Simulation summary

r²SCAN run on Ba2V2Se2OF2 in I4/mmm, +1.5% uniaxial strain along [100], other dimensions held (remark: not the ground state) finished: net moment = 0.7 μB per atom